Simulation summary

PET-OMat-S (machine-learned potential) predicts that ordered AlP0.5As0.5 [P-4m2] has a cell volume per atom of 22.2 A^3/atom.